Formula & System & Functional & Remark & Result \\
\hline
non-crystalline In-Ga oxide of metal composition In:Ga = 1:2 & O atom (bonded to 4 Ga at 1.83 to 2.10 Å), non-defective cell, melt-quench realization 8 & DFT (r2SCAN) & such values missed their lab check; a learned potential made the glass & ¹⁷O quadrupolar coupling constant C_Q -2.84 MHz; quadrupole asymmetry parameter η 0.53 \\
non-crystalline Ga-Zn oxide of metal composition Ga:Zn = 2:1 & O atom (bonded to 2 Ga and 1 Zn; 3.46 Å from the defect) at an O vacancy holding one H (charge -1; as H on metal; the missing O was bonded to 2 Ga and 1 Zn; nearest metals Ga at 1.4 Å, Zn at 1.8 Å, Ga at 2.2 Å, Ga at 3.1 Å and Ga at 3.2 Å) & DFT (r2SCAN) & such values missed their lab check; a learned potential made the glass; metals trap two of the electrons & ¹⁷O quadrupolar coupling constant C_Q 4.92 MHz; quadrupole asymmetry parameter η 0.71 \\
non-crystalline In-Zn oxide of metal composition In:Zn = 2:1 & O atom (bonded to 2 In and 2 Zn; 2.96 Å from the defect) at an O vacancy with one H 3.3 Å away (charge -1; as H on metal; the missing O was bonded to 3 In and 1 Zn; the metals nearest to the vacant site are In at 1.8 Å, In at 1.9 Å, In at 2.0 Å, In at 3.4 Å and In at 3.5 Å) & HSE06 on r²SCAN geometries & such values missed their lab check; a learned potential made the glass; metals trap two of the electrons, and in HSE06 such forms are almost never as stable as charge +1; the sign means little, as η is near 1 & ¹⁷O quadrupolar coupling constant C_Q -2.92 MHz \\
amorphous In-Zn oxide (In:Zn = 1:2) & O atom (bonded to 2 In and 2 Zn; 3.40 Å from the defect) at interstitial H (charge -1; as a hydroxyl; nearest metals In at 2.4 Å, Zn at 2.5 Å, Zn at 2.5 Å, In at 2.6 Å and Zn at 3.4 Å) & HSE06 on r²SCAN geometries & such values missed their lab check; a learned potential made the glass; it may ionize in a larger cell; metals trap two of the electrons, and in HSE06 such forms are almost never as stable as charge +1 & ¹⁷O quadrupolar coupling constant C_Q 2.36 MHz \\